{"compound": "C10H8I3N2Sb", "space_group": "No. 2", "method": "r²SCAN+rVV10", "E_f [eV/atom]": -0.05}